Q: What does r²SCAN give for the (110) surface of SrCa3IrO6 (C2) (ending in Sr over O, from the bulk band edges)?
A: The EA is 2.68 eV.

Task: estimate the r²SCAN with HSE06 band edges result for B vacancy in Pb6B10O21 (P-1) (site 2i at 0.28 0.83 0.24) (remark: further charges may be stable).
Answer: 0–0 transition energy for electron capture starting from charge state -2 2.45 eV, dFC (electron capture, initial charge state -2) 1.22 eV, ⟨ħω⟩ (e⁻ capture, initial q = -2) 72 meV, classical energy barrier to non-radiative electron capture by the defect in charge state -2 0.31 eV, emission peak energy for radiative electron capture in charge state -2 1.23 eV and PL FWHM (300 K, electron capture, initial charge -2) 0.74 eV

Q: What does r²SCAN give for the La₃Pd₄ (101̄1) surface (R3̄) (Pd-terminated, with Pd and La beneath and, on the other side, Pd-terminated, with La and La beneath)?
A: The γ_avg is 1.09 J/m2 and the average of the principal surface stresses (mean of both faces, tension positive) is 1.1 N/m.

Q: What does r²SCAN give for the monoclinic CuNb₂O₆ (010) surface (P2₁/c) (terminated by half a plane of Cu, with O, O, Nb, O, O, Nb, O, O and Cu beneath, from the bulk band edges)?
A: The ionization potential (IP) is 6.82 eV.

Q: What does r²SCAN with HSE06 band edges give for Nb on Ti's site in BaMg3TiN4 (Cm)?
A: The ZPL for capture of a valence-band hole (initial charge state 0) is 2.72 eV, the structural relaxation energy after a defect of charge 0 captures a hole is 0.53 eV, the average vibrational quantum for hole capture by a center of charge 0 is 73 meV, the lower bound to the Huang-Rhys S factor for hole capture at a centre in charge state 0 is 7.3, the classical NMP hole-capture barrier (initial charge state 0) is 2.27 eV and the free-to-bound emission peak (radiative hole capture, initial q = 0) is 2.19 eV.

Q: What does r²SCAN+U give for the Ca₂W₃O₈ (223̄) surface (Cm) (terminated by Ca₂WO₄ (out of Ca₂W₃O₈), with Ca₂W₃O₈ beneath and, on the other side, terminated by W₂O₄ (out of Ca₂W₃O₈), with Ca₂W₃O₈ beneath)?
A: The γ_avg is 1.52 J/m2, the filled surface-state level above Ev is 0.40 eV and the average of the principal surface stresses (mean of both faces, tension positive) is -0.5 N/m.

Q: What does r²SCAN+rVV10 give for the SrLaCuSe₃ (130) surface (Cmcm) (Cu-terminated, with SrSe beneath, from the bulk band edges)?
A: The EA is 2.81 eV.

Q: What does r²SCAN with HSE06 band edges give for an Al interstitial (Alᵢ) in grossite (CaAl₄O₇) (remark: further charges may be stable)?
A: The FWHM at room temperature of the luminescence from hole capture by a centre of charge +1 is 0.85 eV.

Task: estimate the r²SCAN result for the (10-1) surface of Mn3O(PO4)3 (P21/m) (ending in 2 O over Mn, half a plane of O and P) (remark: The work function lies outside the usual range, so it may be wrong).
Answer: WF 7.40 eV

Q: What does r²SCAN give for the (0001) surface of BaPd5 (P6/mmm) (ending in half a plane of BaPd2 over 3 Pd)?
A: The directionally averaged tensile surface stress is 1.7 N/m.

Task: estimate the HSE06 result for the huntite-type CeSc₃(BO₃)₄ (011̄2) surface (terminated by half a plane of O, with ScB, half a plane of O and O beneath, from the bulk band edges).
Answer: ionization potential (IP) 5.87 eV

Q: What does r²SCAN with HSE06 band edges give for an O interstitial (Oᵢ) in Ca₉CdO₁₀ (C2/m)?
A: The (1+/0) charge transition level above the VBM is 0.68 eV, the (1+/0) charge transition level below the CBM is 4.41 eV, the (0/2-) charge transition level above the VBM is 3.32 eV and the (0/2-) charge transition level below the CBM is 1.77 eV.